r2SCAN+rVV10 gives tetragonal (P42/nmc) Hf0.5Zr0.5O2 with Ca on 6.25% of the cation sites and compensating vacancies on 3.12% of the O sites (clamped to the polar phase's (111) plane at -2% biaxial strain, in its own lowest orientation, one quasi-random Hf15Zr15Ca2O62 cell) (remark: not checked against measurements; the tetragonal cell is distorted, and is tetragonal only on average) a shortest edge of the pseudocubic cell of 5.082 Å, a middle edge of the pseudocubic cell of 5.108 Å and a longest edge of the pseudocubic cell of 5.133 Å. DFT (PBEsol) predicts that P21/c-HfO2 (clamped to the polar phase's (011) plane at -3% biaxial strain, in its own lowest orientation) (remark: not checked against measurements) has a shortest edge of the pseudocubic cell of 5.071 Å, a middle edge of the pseudocubic cell of 5.136 Å and a longest edge of the pseudocubic cell of 5.367 Å. DFT (LDA) predicts that tetragonal (P42/nmc) HfO2 with Y on 6.25% of the cation sites and compensating vacancies on 1.56% of the O sites (clamped to the polar phase's (111) plane at +2% biaxial strain, in its own lowest orientation, one quasi-random Hf30Y2O63 cell) (remark: not checked against measurements; the tetragonal cell is distorted, and is tetragonal only on average) has a shortest edge of the pseudocubic cell of 5.047 Å, a middle edge of the pseudocubic cell of 5.063 Å and a longest edge of the pseudocubic cell of 5.142 Å. DFT (r2SCAN) gives Ti:Hf0.5Zr0.5O2 in the antipolar Pbca phase, 6.25 cation% Ti (clamped to the polar phase's (111) plane at -1% biaxial strain, in its own lowest orientation, one quasi-random Hf15Zr15Ti2O64 cell) (remark: not checked against measurements) a shortest edge of the pseudocubic cell of 4.994 Å, a middle edge of the pseudocubic cell of 5.051 Å and a longest edge of the pseudocubic cell of 5.224 Å. r2SCAN+rVV10 gives tetragonal (P42/nmc) ZrO2 (clamped to the polar phase's (011) plane at -1% biaxial strain, in its own lowest orientation) (remark: not checked against measurements) a shortest edge of the pseudocubic cell of 5.069 Å, a middle edge of the pseudocubic cell of 5.069 Å and a longest edge of the pseudocubic cell of 5.218 Å. hybrid DFT (HSE06) predicts that (Lu, Nb) co-doped monoclinic HfO2 (P21/c) with 12.5% Lu and 12.5% Nb on the cation sites (stress-free, one quasi-random Hf24Lu4Nb4O64 cell) (remark: not checked against measurements) has a shortest edge of the pseudocubic cell of 5.132 Å, a middle edge of the pseudocubic cell of 5.180 Å and a longest edge of the pseudocubic cell of 5.312 Å. DFT (LDA) gives tetragonal (P42/nmc) HfO2 with Al on 6.25% of the cation sites and compensating vacancies on 1.56% of the O sites (clamped to the polar phase's (001) plane at +3% biaxial strain, in its own lowest orientation, one quasi-random Hf30Al2O63 cell) (remark: not checked against measurements; the tetragonal cell is distorted, and is tetragonal only on average) a shortest edge of the pseudocubic cell of 4.941 Å, a middle edge of the pseudocubic cell of 5.107 Å and a longest edge of the pseudocubic cell of 5.322 Å. DFT (LDA) predicts that silicon-doped tetragonal-phase Hf0.5Zr0.5O2 (P42/nmc), doping level 6.25% of cation sites (clamped to the polar phase's (111) plane at +2% biaxial strain, in its own lowest orientation, one quasi-random Hf15Zr15Si2O64 cell) (remark: not checked against measurements; the tetragonal cell is distorted, and is tetragonal only on average) has a shortest edge of the pseudocubic cell of 5.004 Å, a middle edge of the pseudocubic cell of 5.091 Å and a longest edge of the pseudocubic cell of 5.147 Å. DFT (LDA) gives the P21/c monoclinic phase of ZrO2 with Sc dopants at 6.25% of cation sites and charge-neutralizing O vacancies at 1.56% of sites (clamped to the polar phase's (001) plane at +1% biaxial strain, in its own lowest orientation, one quasi-random Zr30Sc2O63 cell) (remark: not checked against measurements) a shortest edge of the pseudocubic cell of 5.065 Å, a middle edge of the pseudocubic cell of 5.201 Å and a longest edge of the pseudocubic cell of 5.253 Å. DFT (r2SCAN) predicts that Hf0.5Zr0.5O2, o-phase, Pbca, antipolar (clamped to the polar phase's (111) plane at +1% biaxial strain, in its own lowest orientation, one quasi-random Hf16Zr16O64 cell) (remark: not checked against measurements) has a shortest edge of the pseudocubic cell of 5.057 Å, a middle edge of the pseudocubic cell of 5.099 Å and a longest edge of the pseudocubic cell of 5.276 Å. r2SCAN+rVV10 gives gadolinium-doped tetragonal Hf0.5Zr0.5O2 (space group P42/nmc) with Gd on 6.25% of its cation sites and compensating vacancies on 1.56% of its O sites (clamped to the polar phase's (111) plane at -3% biaxial strain, in its own lowest orientation, one quasi-random Hf15Zr15Gd2O63 cell) (remark: not checked against measurements; the tetragonal cell is distorted, and is tetragonal only on average) a shortest edge of the pseudocubic cell of 5.110 Å, a middle edge of the pseudocubic cell of 5.120 Å and a longest edge of the pseudocubic cell of 5.211 Å. r2SCAN+rVV10 predicts that antipolar Pbca-Hf0.5Zr0.5O2 with 6.25% of the host cations replaced by lanthanum and 1.56% of the oxygen sites left vacant to compensate (clamped to the polar phase's (111) plane at +2% biaxial strain, in its own lowest orientation, one quasi-random Hf15Zr15La2O63 cell) (remark: not checked against measurements) has a shortest edge of the pseudocubic cell of 5.088 Å, a middle edge of the pseudocubic cell of 5.142 Å and a longest edge of the pseudocubic cell of 5.309 Å. DFT (PBEsol) predicts that strontium-doped tetragonal ZrO2 (space group P42/nmc) with Sr on 3.12% of its cation sites and compensating vacancies on 1.56% of its O sites (clamped to the polar phase's (111) plane at +3% biaxial strain, in its own lowest orientation, one quasi-random Zr31SrO63 cell) (remark: not checked against measurements; the tetragonal cell is distorted, and is tetragonal only on average) has a shortest edge of the pseudocubic cell of 5.148 Å, a middle edge of the pseudocubic cell of 5.170 Å and a longest edge of the pseudocubic cell of 5.230 Å. DFT (LDA) gives cerium-doped tetragonal-phase ZrO2 (P42/nmc), doping level 12.5% of cation sites (clamped to the polar phase's (111) plane at -2% biaxial strain, in its own lowest orientation, one quasi-random Zr28Ce4O64 cell) (remark: not checked against measurements) a shortest edge of the pseudocubic cell of 5.052 Å, a middle edge of the pseudocubic cell of 5.061 Å and a longest edge of the pseudocubic cell of 5.130 Å. DFT (LDA) predicts that antipolar orthorhombic (Pbca) ZrO2 with Sm on 18.8% of the cation sites and compensating vacancies on 4.69% of the O sites (stress-free, one quasi-random Zr26Sm6O61 cell) (remark: not checked against measurements; a more distorted form of the stress-free antipolar phase is lower) has a shortest edge of the pseudocubic cell of 5.091 Å, a middle edge of the pseudocubic cell of 5.114 Å and a longest edge of the pseudocubic cell of 5.219 Å. DFT (r2SCAN) gives Ti-doped monoclinic ZrO2 (P21/c) with 18.8% of cation sites substituted (stress-free, one quasi-random Zr26Ti6O64 cell) (remark: not checked against measurements) a shortest edge of the pseudocubic cell of 5.100 Å, a middle edge of the pseudocubic cell of 5.155 Å and a longest edge of the pseudocubic cell of 5.316 Å. DFT (r2SCAN) predicts that antipolar orthorhombic ZrO2 (space group Pbca) in which yttrium and gadolinium substitute for 6.25% and 6.25% of the cations, respectively, and 3.12% of the oxygen sites are left empty to compensate (stress-free, one quasi-random Zr28Y2Gd2O62 cell) (remark: not checked against measurements) has a shortest edge of the pseudocubic cell of 5.112 Å, a middle edge of the pseudocubic cell of 5.160 Å and a longest edge of the pseudocubic cell of 5.259 Å. DFT (PBEsol) gives Mo-doped monoclinic HfO2 (P21/c) with 6.25% of cation sites doped and charge-compensating cation vacancies on 3.12% of cation sites (stress-free, one quasi-random Hf29Mo2O64 cell) (remark: not checked against measurements) a shortest edge of the pseudocubic cell of 5.090 Å, a middle edge of the pseudocubic cell of 5.169 Å and a longest edge of the pseudocubic cell of 5.244 Å. DFT (r2SCAN) predicts that (Sr, Mo) co-doped monoclinic ZrO2 (P21/c) with 3.12% Sr and 3.12% Mo on the cation sites (stress-free, one quasi-random Zr30SrMoO64 cell) (remark: not checked against measurements) has a shortest edge of the pseudocubic cell of 5.164 Å, a middle edge of the pseudocubic cell of 5.239 Å and a longest edge of the pseudocubic cell of 5.331 Å. DFT (r2SCAN) gives titanium-doped tetragonal-phase HfO2 (P42/nmc), doping level 12.5% of cation sites (clamped to the polar phase's (001) plane at 0% biaxial strain, in its own lowest orientation, one quasi-random Hf28Ti4O64 cell) (remark: not checked against measurements; the tetragonal cell is distorted, and is tetragonal only on average) a shortest edge of the pseudocubic cell of 4.990 Å, a middle edge of the pseudocubic cell of 5.070 Å and a longest edge of the pseudocubic cell of 5.239 Å. DFT (LDA) gives (Al, Ta) co-doped monoclinic Hf0.5Zr0.5O2 (P21/c) with 6.25% Al and 6.25% Ta on the cation sites (stress-free, one quasi-random Hf14Zr14Al2Ta2O64 cell) (remark: not checked against measurements) a shortest edge of the pseudocubic cell of 5.040 Å, a middle edge of the pseudocubic cell of 5.109 Å and a longest edge of the pseudocubic cell of 5.227 Å. r2SCAN+rVV10 gives tetragonal (P42/nmc) Hf0.25Zr0.75O2 with uncompensated vacancies on 1.56% of the O sites (stress-free, one quasi-random Zr24Hf8O63 cell) (remark: not checked against measurements) a shortest edge of the pseudocubic cell of 5.071 Å, a middle edge of the pseudocubic cell of 5.071 Å and a longest edge of the pseudocubic cell of 5.190 Å. hybrid DFT (HSE06) gives the P21/c monoclinic phase of HfO2 with Yb dopants at 12.5% of cation sites and charge-neutralizing O vacancies at 3.12% of sites (stress-free, one quasi-random Hf28Yb4O62 cell) (remark: not checked against measurements) a shortest edge of the pseudocubic cell of 5.179 Å, a middle edge of the pseudocubic cell of 5.186 Å and a longest edge of the pseudocubic cell of 5.333 Å. hybrid DFT (HSE06) predicts that monoclinic (P21/c) ZrO2 with Sn on 3.12% of the cation sites (stress-free, one quasi-random Zr31SnO64 cell) (remark: not checked against measurements) has a shortest edge of the pseudocubic cell of 5.149 Å, a middle edge of the pseudocubic cell of 5.190 Å and a longest edge of the pseudocubic cell of 5.330 Å. DFT (LDA) gives HfO2:Al,Ce (P21/c monoclinic), Al on 12.5% and Ce on 6.25% of cation sites, compensating vacancies on 3.12% of O sites (stress-free, one quasi-random Hf26Al4Ce2O62 cell) (remark: not checked against measurements) a shortest edge of the pseudocubic cell of 5.039 Å, a middle edge of the pseudocubic cell of 5.087 Å and a longest edge of the pseudocubic cell of 5.227 Å. DFT (PBEsol) predicts that scandium-doped tetragonal Hf0.5Zr0.5O2 (space group P42/nmc) with Sc on 6.25% of its cation sites and compensating vacancies on 1.56% of its O sites (clamped to the polar phase's (111) plane at +1% biaxial strain, in its own lowest orientation, one quasi-random Hf15Zr15Sc2O63 cell) (remark: not checked against measurements) has a shortest edge of the pseudocubic cell of 5.076 Å, a middle edge of the pseudocubic cell of 5.078 Å and a longest edge of the pseudocubic cell of 5.177 Å. r2SCAN+rVV10 gives monoclinic (P21/c) HfO2 with Ce on 12.5% of the cation sites, with the dopants filling adjacent cation planes in turn, normal to the polar phase's a axis (stress-free, Hf28Ce4O64 cell) a shortest edge of the pseudocubic cell of 5.148 Å, a middle edge of the pseudocubic cell of 5.226 Å and a longest edge of the pseudocubic cell of 5.293 Å. DFT (PBEsol) gives Ge:Hf0.5Zr0.5O2 in the antipolar Pbca phase, 6.25 cation% Ge (clamped to the polar phase's (111) plane at -3% biaxial strain, in its own lowest orientation, one quasi-random Hf15Zr15Ge2O64 cell) (remark: not checked against measurements) a shortest edge of the pseudocubic cell of 4.951 Å, a middle edge of the pseudocubic cell of 4.997 Å and a longest edge of the pseudocubic cell of 5.174 Å. DFT (LDA) predicts that monoclinic (P21/c) Hf0.5Zr0.5O2 with Sc on 6.25% of the cation sites and W on 3.12% of the cation sites (stress-free, one quasi-random Zr15Hf14Sc2WO64 cell) (remark: not checked against measurements) has a shortest edge of the pseudocubic cell of 5.058 Å, a middle edge of the pseudocubic cell of 5.152 Å and a longest edge of the pseudocubic cell of 5.219 Å. DFT (LDA) gives monoclinic ZrO2 (space group P21/c) in which yttrium substitutes for 6.25% of the cations, filling one by one consecutive cation layers normal to b of the polar phase, and 1.56% of the oxygen sites are left empty to compensate (stress-free, Zr30Y2O63 cell) a shortest edge of the pseudocubic cell of 5.108 Å, a middle edge of the pseudocubic cell of 5.189 Å and a longest edge of the pseudocubic cell of 5.259 Å. DFT (r2SCAN) predicts that C:Hf0.5Zr0.5O2 in the antipolar Pbca phase, 3.12 cation% C (stress-free, one quasi-random Zr16Hf15CO64 cell) (remark: not checked against measurements) has a shortest edge of the pseudocubic cell of 5.036 Å, a middle edge of the pseudocubic cell of 5.086 Å and a longest edge of the pseudocubic cell of 5.248 Å. DFT (r2SCAN) predicts that t-phase (P42/nmc) ZrO2 with Y and Ga dopants on 6.25% and 6.25% of the cation sites and compensating vacancies on 3.12% of the O sublattice (stress-free, one quasi-random Zr28Y2Ga2O62 cell) (remark: not checked against measurements) has a shortest edge of the pseudocubic cell of 5.099 Å, a middle edge of the pseudocubic cell of 5.141 Å and a longest edge of the pseudocubic cell of 5.142 Å.